First-principles data

NbReS4, two-dimensional crystal
functional: HSE06 hybrid DFT
ionization energy: 4.3 eV